Formula & Symmetry & Case & Method & Remark & Result \\
\hline
4H-SiC & P6$_{3}$mc & B$_\text{C}$-Vac$_\text{Si}$ pair, on the hexagonal C and hexagonal Si sites, net moment 0 μB at charge +1 and 1 μB at charge 0 & r²SCAN + one-dimensional multiphonon theory with HSE06 coupling & one charge is never the lowest (negative U); the same atoms are lower as another defect; the spin is unsure; it has rearranged away from the named sites; the carrier changes its orbital on the way; from an extrapolated curve; such values missed their lab check badly, and real capture can be far faster & direct nonradiative multiphonon electron capture cross section at room temperature, initial charge state +1 2.1e-14 cm² \\
α-quartz SiO$_{2}$ & - & C$_\text{Si}$-Vac$_\text{O}$ pair, spin-polarized, total moment 1 μB at charge state +1 and 0 μB at charge state 0, not the lowest-energy structure but a metastable one at charge state 0 & HSE06 + one-dimensional multiphonon theory & one charge is never the lowest (negative U); one vibration describes it poorly; other routes probably dominate; such values missed their lab check badly, and real capture can be far faster & hole trapping cross-section at room temperature, direct multiphonon mechanism, trap charge 0 before capture 4.4e-15 cm²; hole trapping cross-section at 150 K, direct multiphonon mechanism, trap charge 0 before capture 6.9e-15 cm²; hole trapping cross-section at 450 K, direct multiphonon mechanism, trap charge 0 before capture 3.2e-15 cm²; hole capture coefficient C$_{p}$ at room temperature by direct multiphonon capture, initial charge state 0 2.5e-08 cm³/s; E$_{a}$(σ$_{p}$) near 300 K, q = 0 before capture -0.02 eV \\
beta-Si$_{3}$N$_{4}$ & - & O$_\text{N}$-H$_\text{i}$ pair, N site type: 3 × Si at mean 1.73 Å, spin polarization 0 μB at q = +2 and 1 μB at q = +1 & HISS + one-dimensional multiphonon theory with HSE06 coupling & one charge is never the lowest (negative U); the pair isn't bound at some charges; the carrier changes its orbital on the way; from an extrapolated curve; near or past the s-wave limit, so it only shows fast capture; such values missed their lab check badly, and real capture can be far faster & direct nonradiative multiphonon electron capture cross section at room temperature, initial charge state +2 6.2e-14 cm² \\
monoclinic ZrO$_{2}$ & P2$_{1}$/c & vanadium-on-zirconium substitution, M$_{tot}$ = 1 μ_B at q = 0, M$_{tot}$ = 2 μ_B at q = -1 & DD-r²SCAN + one-dimensional multiphonon theory with HSE06 coupling & the carrier changes its orbital on the way; the host also self-traps holes; from an extrapolated curve; other routes probably dominate; such values missed their lab check badly, and real capture can be far faster & hole trapping cross-section at room temperature, direct multiphonon mechanism, trap charge -1 before capture 5.2e-21 cm² \\
HfZrO4 & Pc & N on O's site, on the O site with 1 Hf + 2 Zr neighbours at a mean 2.11 Å, net spin 0 μB at charge +3 and 1 μB at charge +2, in a metastable form at charge +2 & DD-r²SCAN + one-dimensional multiphonon theory with HSE06 coupling & it has rearranged away from the named sites; a lower electronic state was found; the carrier changes its orbital on the way; one vibration describes it poorly; from an extrapolated curve; near or past the s-wave limit, so it only shows fast capture; such values missed their lab check badly, and real capture can be far faster & direct nonradiative multiphonon electron capture cross section at room temperature, initial charge state +3 1.3e-12 cm² \\
rhombohedral perovskite LaAlO$_{3}$ & - & Cu$_\text{Al}$ center, M$_{tot}$ = 2 μ_B at q = 0, M$_{tot}$ = 1 μ_B at q = -1 & HISS + one-dimensional multiphonon theory with HSE06 coupling & other routes probably dominate; such values missed their lab check badly, and real capture can be far faster & hole trapping cross-section at room temperature, direct multiphonon mechanism, trap charge -1 before capture 7.9e-18 cm² \\
polar orthorhombic HfO$_{2}$ & Pca2$_{1}$ & W$_\text{Hf}$ center, M$_{tot}$ = 1 μ_B at q = +1, M$_{tot}$ = 2 μ_B at q = 0 & DD-r²SCAN + one-dimensional multiphonon theory with HSE06 coupling & other routes probably dominate; such values missed their lab check badly, and real capture can be far faster & direct nonradiative multiphonon electron capture cross section at room temperature, initial charge state +1 4.4e-24 cm² \\
β-Ga$_{2}$O$_{3}$ & C2/m & Ir$_\text{Ga}$ center, Ga site type: 6 × O at mean 2.00 Å, spin polarization 1 μB at q = +1 and 0 μB at q = 0 & HSE06 + one-dimensional multiphonon theory & the host also self-traps holes; such values missed their lab check badly, and real capture can be far faster & hole trapping cross-section at room temperature, direct multiphonon mechanism, trap charge 0 before capture 9.7e-22 cm²; hole trapping cross-section at 150 K, direct multiphonon mechanism, trap charge 0 before capture 3.5e-22 cm²; hole trapping cross-section at 450 K, direct multiphonon mechanism, trap charge 0 before capture 4.8e-21 cm²; hole capture coefficient C$_{p}$ at room temperature by direct multiphonon capture, initial charge state 0 5.9e-15 cm³/s; E$_{a}$(σ$_{p}$) near 300 K, q = 0 before capture 0.08 eV \\